RPBE//rev-vdW-DF2 gives single-atom O adsorbate on the mixed Ni+Si termination of NiSi(111) (remark: the same calculation in rev-vdW-DF2 missed its lab check) a reaction energy of formation from gaseous H₂O and gaseous H₂ of -0.91 eV. HSE06 + Boltzmann transport with a constant mean free path gives Cs₇O [P6̄m2, #187] (r2SCAN structure) (remark: the same calculation in r2SCAN missed its lab check) an initial slope dρ_H/dB of the ordinary Hall resistivity for B ∥ a at 295 K (negative if electron-like) of -14.0 ×10⁻¹⁰ m³/C, an initial slope dρ_H/dB of the ordinary Hall resistivity at 295 K for B ∥ c (negative if electron-like) of -7.76 ×10⁻¹⁰ m³/C and an orientationally averaged weak-field ordinary Hall coefficient at 295 K of -11.9 ×10⁻¹⁰ m³/C. transition-state theory on RPBE with r2SCAN+rVV10's prefactor gives a single adsorbed Cu atom on Cu(100) with O coadsorbed at 0.25 ML (remark: not checked against measurements; the added element's arrangement is assumed) a single-path hopping rate in the most favorable direction at 25 °C of 20 s⁻¹, a single-path hopping rate in the most favorable direction at 100 °C of 3700 s⁻¹, a single-path hopping rate in the most favorable direction at 250 °C of 1.5e+06 s⁻¹ and a single-path hopping rate in the most favorable direction at 400 °C of 4e+07 s⁻¹. LC-ωPBE-D3(BJ)/SMD//B3LYP-D4 gives Ge-H bond cleavage in GeH(SiH₃)F-H (SiGe cluster model) by aqueous OH⁻ (3 further explicit waters, etchant at 1 mol/L, an alternative to the lowest path found, associative path) (remark: this method missed its lab check; rough, as a constrained structure stands in for a saddle; ωB97M-V's barriers for Ge and SiGe are far above those from measured etch rates) a largest free energy barrier at 25 °C measured from the reactants or any preceding minimum of 106.4 kJ mol⁻¹. hybrid DFT (HSE06) predicts that Mg on Si's site in 4H-SiC [P63mc] (in its lowest form at each charge) (remark: not checked against measurements) has a ΔV_rel (q = -2, E_F = E_V) of 8.1 Å3, a charge-state -2 relaxation volume, Fermi level pinned to the conduction band edge of 7.3 Å3, a slope of defect formation energy vs. (001) biaxial tensile strain, charge state -2, Fermi level at VBM of -163 meV/% and a slope of defect formation energy vs. tensile strain, uniaxial stress along [100], charge -2, Fermi level at the valence band edge of -64 meV/%. RPBE//rev-vdW-DF2 gives the elementary step SiH₂CH₂CHCH₂* + * → CH₂CHCH₂* + SiH₂* on Si-terminated NiSi₂(111) (remark: not checked against measurements) a reaction energy relative to isolated adsorbed species, without coadsorbate interactions of 0.29 eV. r2SCAN+rVV10//rev-vdW-DF2 gives the reaction SiOC(CH3)(CHC(CH3)(O))* → acac* + Si* on Ru/Si-terminated CsCl-type RuSi(110) (acac: acetylacetonate) (remark: the same calculation in rev-vdW-DF2 missed its lab check) an activation energy from the adsorbed reactant of 1.10 eV. r2SCAN+rVV10 predicts that (cyclopentadienyl)trimethoxohafnium adsorbed on a full inhibitor layer of bis(dimethylamino)dimethylsilane (bound by SiMe2(NMe2)2 + H* → SiC4H12N* + C2H7N; 1.7 per nm²), less one molecule per cell, on amorphous HfO2 with 6.7 OH per nm² (1.19 nm² cell) (remark: not checked against measurements; one patch of a glass that a learned potential made) has an E_ads of the molecule (negative = bound) of -2.04 eV. ωB97X-D3(BJ) predicts that gaseous Mn(OH)(CO)3⁻ (doublet, anion of: tricarbonyl(hydroxo)manganese) has a zero-point vibrational energy of 1.021 eV. r2SCAN on HSE06 geometries gives Zn_Ga in ZnGaInO₄ [P2/m, #10] (Ga and Zn ordered in rows, charge 0, spin 1/2, about Cs symmetry, nucleus: O with 1 Ga at 1.94 Å and 3 In at 2.21 to 2.25 Å, 2.73 Å from the atom with the most spin) an electric quadrupole interaction constant eQV_zz/h of O-17 of -1.39 MHz and a net unpaired spin inside the atomic Voronoi polyhedron of 0.021 electrons. rev-vdW-DF2 gives gaseous Hf(hmds)(C5H5)Cl2 (from the crystal with space group P-1, 2 formula units per primitive cell, hypothetical packing copied from the Ti analogue) a dipole moment μ of 3.21 D, a mean bond length ⟨d(Hf–Cl)⟩ of 2.360 Å, a mean bond length ⟨d(Hf–N)⟩ of 2.031 Å and a mean bond length ⟨d(Hf–C)⟩ of 2.510 Å. PBEsol + Boltzmann transport with a constant mean free path predicts that IrBaGe₃ [I4mm, #107] (r2SCAN structure) (remark: not checked against measurements) has a transverse orbital magnetoresistance ratio averaged over three axes for field times mean free path of 100 T nm of 0.63 %, a transverse orbital magnetoresistance ratio averaged over three axes for field times mean free path of 1000 T nm of 28 %, a three-axis-averaged longitudinal orbital magnetoresistance at Bλ = 100 T·nm of 0.26 % and a three-axis-averaged longitudinal orbital magnetoresistance at Bλ = 1000 T·nm of 9.4 %.